Simulation summary

ordered Rb2Se0.8S0.2 [I4/m]; r2SCAN+rVV10; Rb 4p PDOS per atom integrated over occupied states 6.0; centroid of the occupied Rb 4p PDOS (E_VBM = 0) -10.71 eV; Se 4p PDOS per atom integrated over occupied states 5.4; centroid of the occupied Se 4p PDOS (E_VBM = 0) -0.27 eV; S 3p PDOS per atom integrated over occupied states 5.4; centroid of the occupied S 3p PDOS (E_VBM = 0) -0.28 eV
ordered ScTe0.5Se0.5 [R-3m]; r²SCAN; mean Bader basin volume V_Bader of Sc 12.1 Å^3; mean Bader basin volume V_Bader of Te 37.4 Å^3; mean Bader basin volume V_Bader of Se 29.8 Å^3
BaPtIn [P213]; r²SCAN; modulus of the indium nuclear quadrupole coupling e²Qq/h 389 MHz; position of the highest-frequency peak in the indium NQR spectrum 64.8 MHz
Gd2SiAt2 [P-3m1]; r2SCAN+rVV10; mean Bader charge on gadolinium atoms 1.62 e; mean Bader charge on silicon atoms -1.97 e; mean Bader charge on astatine atoms -0.64 e
Rb4IrO6 [R-3c]; HSE; maximum magnitude of the atomic-sphere moment μ(O) 0.37 μB; maximum magnitude of the atomic-sphere moment μ(Ir) 0.29 μB
Mn3Sc3Se8 [R-3m]; r²SCAN; largest spin magnetic moment in an atom-centered sphere 4.24 μB
BaFeNiAs2 [I-4m2]; r²SCAN; ΔHf -0.72 eV/atom
Ti2RhAl [F-43m]; r²SCAN; magnetic polarization J 0.40 T; DOS spin polarization at EF 76 %